Calculated properties

tetragonal MgSnO<sub>2</sub> (space group No. 105) was studied in r2SCAN meta-GGA, where its energy relative to the Imma order equals 17.89 meV/atom.